{"formula": "La2YAlO6", "sg": "Pm", "xc": "PBE", "avg. NN distance at the Al site (5 neighbors) [angstrom]": 1.932}
{"formula": "Ba4Y2ScAlSe10", "sg": "Cm", "xc": "r2SCAN", "avg. NN distance at the Al site (5 neighbors) [angstrom]": 2.692}
{"formula": "Al2Ge2O7", "sg": "C2/c", "xc": "PBE", "avg. NN distance at the Al site (5 neighbors) [angstrom]": 1.862}
{"formula": "AuAlS3", "sg": "Cc", "xc": "PBEsol", "avg. NN distance at the Al site (5 neighbors) [angstrom]": 2.402}